Calculated properties

* AsGa3N2 (R3), on the lattice of Ga3N2P: GGA-PBEsol computed band gap 0.00 eV
* Au2Ba3OSr (C2/m), -1% uniaxial strain along [010]: GGA-PBEsol (remark: doubtful: it relaxed to a cell whose proportions differ from the given one's by over 8%) computed band gap 0.00 eV
* LaNa2S4Y (P2/m): BLYP computed band gap 2.41 eV
* Mg8SSe7 (P3m1), -4.5% biaxial strain in the (0001) plane: HSE06 hybrid DFT computed band gap 3.58 eV
* gamma-Ge2N4Si, -0.75% biaxial strain in the (001) plane: GGA-PBEsol computed band gap 1.60 eV
* Cd3HgTe8Zn4 (R3m), +2.4% shear strain between [0001] and [1-100]: r2SCAN meta-GGA computed band gap 0.92 eV
* InO3Sn (P-31m), -0.8% biaxial strain in the (0001) plane: HSE06 hybrid DFT computed band gap 2.27 eV
* C9H5N (P-1), at 2 GPa: PBEsol+D3(BJ) computed band gap 2.80 eV
* Ti2N2BrI (Pmm2): HSE06+D3(BJ) computed band gap 0.69 eV
* Na2InBiCl6 (R3): HSE06 hybrid DFT computed band gap 3.83 eV
* AlPt2 (Pmma), -1% biaxial strain in the (100) plane: rMS-RPBEl computed band gap 0.00 eV
* AlInO3 (R3c), -1% biaxial strain in the (0001) plane: HSE06 hybrid DFT computed band gap 4.24 eV
* AsO6SbSr (P312), +4.5% shear strain between [1-100] and [0001]: SCAN computed band gap 3.74 eV
* HfIr (P4/mmm): sX-LDA computed band gap 0.00 eV
* kappa-Al2O3: DD-r2SCANH computed band gap 8.88 eV [measured: Al2O3 (sapphire, R-3c): band gap 9.0 eV]
* Ca2CuO4Sr (Cmmm), on the lattice of Ca2CdCuO4: PBEsol+DMFT computed band gap 0.00 eV